Calculations on a (10-11)-oriented surface of SnSb$_3$ (tin antimonide) in R-3m, No. 166 with r2SCAN+rVV10 yield a specific surface energy of 0.47 J m⁻².

With r2SCAN+rVV10, we obtain for silicon monotelluride in Cmc2$_1$, No. 36 a calculated density of 4.51 g cm⁻³, a formation energy with respect to competing phases of 58 meV atom⁻¹ and a cohesive energy per atom of 3.68 eV per atom.

With r2SCAN, against HSE06's band edges, we obtain for interstitial H in Ag2CuPS4 in I-4 a donor transition level below the conduction band minimum of 0.94 eV, a depth of the defect's deepest level from the nearer band edge of 0.94 eV, an acceptor ionization energy ΔE$_A$ from the valence band edge of 1.40 eV and a formation energy of interstitial H⁺ with the Fermi level at the valence band maximum of 0.48 eV.

Calculations on InAl4Sb5 in Imm2 with HSEsol yield a total magnetic moment per atom of 0.00 μB/atom.

Calculations on a (0001)-oriented surface of Ra-Al compound Ra$_3$Al$_5$ in P6$_3$/mmc, No. 194 with r2SCAN yield an electron work function of 2.20 eV.

Calculations on 1T-nickel ditelluride with r2SCAN+rVV10 yield an E$_{form}$ of -0.24 eV per atom. Experimentally, it has a formation enthalpy of -21 kcal/mol (298 K).

Calculations on a (01-12)-oriented surface of Lu$_8$Y$_7$GaO$_{24}$ (lutetium yttrium gallium oxide) in P-3m1, No. 164 with r2SCAN yield a specific surface energy of 1.83 J m⁻².

With r2SCAN, we obtain for Al$_2$Si$_2$O$_7$ in C2/c, No. 15 a calculated bandgap energy of 6.09 eV.

With r2SCAN+rVV10, against HSE06's band edges, we obtain for a H interstitial (H$_\text{i}$) in SbAsS$_3$ in Pnma, No. 62 a depth of the defect's deepest level from the nearer band edge of 0.75 eV, a donor transition level below the conduction band minimum of 0.75 eV, an acceptor ionization energy ΔE$_A$ from the valence band edge of 1.15 eV and a formation energy of interstitial H⁺ with the Fermi level at the valence band maximum of -0.06 eV.

With HSE06, we obtain for HgCdO$_2$ (mercury cadmium oxide) in C2/m, No. 12 a calculated E$_g$ (direct) of 1.96 eV and a calculated SOC-corrected band gap of 1.98 eV.

Calculations on the Ba-Ni compound Ba$_2$Ni in C2/m, No. 12 with r2SCAN yield an incompressibility of 11 GPa.

With PBEsol, we obtain for NbNi2Se3 in P21/m a G of 17 GPa and an E of 43 GPa.

With r2SCAN, we obtain for V$_5$Ge$_3$B in P6$_3$/mcm, No. 193 a G of 128 GPa and an E of 293 GPa.

Calculations on the Ca-Mg-Cd compound Ca$_6$Mg$_2$Cd in P4$_2$/mnm, No. 136 with r2SCAN+rVV10 yield an incompressibility of 24 GPa.

Calculations on β-aluminum titanate with r2SCAN yield an E$_{form}$ of -3.31 eV per atom. Experimentally, it has a formation enthalpy of -629.9 kcal/mol (298 K).

Calculations on Ca$_7$CrTa$_{32}$O$_{88}$ (calcium chromium tantalum oxide) in C2, No. 5 with HSE06 yield a calculated bandgap energy of 3.31 eV.